[SevenNet-0 (machine-learned potential)] GaInO3 (#194), neutral point defect In_Ga, supercell size: 30 atoms, reference: pure elements: formation energy E_f = 1.06 eV
[DFT (LDA)] sudburyite (PdSb) (P63/mmc), (11-20) surface, 6.1 Å film: γ_surf = 1.09 J/m²
[DFT-PBEsol] GaBAs2 (#160), (11-20) slab, 3.7 Å thick film: average nearest-neighbor distance = 2.099 angstrom, extent of the slab's atomic coordinates along the surface normal = 2.696 angstrom, shortest interatomic distance d_min = 1.978 angstrom
[PET-OMat-S (machine-learned potential)] Fe2NiNO (I4mm) (remark: doubtful: it relaxed to a cell whose proportions differ from the given one's by over 8%; without LO-TO splitting): maximum zone-center phonon frequency (no LO-TO splitting) = 556 cm⁻¹